Calculated properties

Crystal & System & Method & Remark & Base-10 logarithm of the vapor pressure in Pa at 25 °C & Base-10 logarithm of the vapor pressure in Pa at 125 °C & Base-10 logarithm of the vapor pressure in Pa at 175 °C & Base-10 logarithm of the vapor pressure in Pa at 225 °C & Temperature at which the vapour pressure of the solid reaches 1 Torr [K] \\
\hline
solid Ag2(thd)2(PEt3)2 & P$\bar{1}$ molecular crystal with 2 formula units in the primitive unit cell & rev-vdW-DF2 & this method missed its lab check on differences between like compounds; melting and decomposition are ignored; this method overstates metal-organics' vapor pressures, on average over tenfold; a very soft mode may overstate the entropy and pressure; this functional's sublimation energies depend on the pseudopotentials & -6.7 & -0.2 & 1.9 & 3.6 & 454 \\
solid Au(C9H18N2)(hmds) (C9H18N2 has SMILES CC(C)N1[C-]=[N+](C(C)C)CC1) & C2/c molecular crystal with 2 formula units in the primitive unit cell & r2SCAN+rVV10//rev-vdW-DF2 & the same calculation in rev-vdW-DF2 missed its lab check on differences between like compounds; melting and decomposition are ignored & -6.5 & 0.0 & 2.1 & 3.8 & 450 \\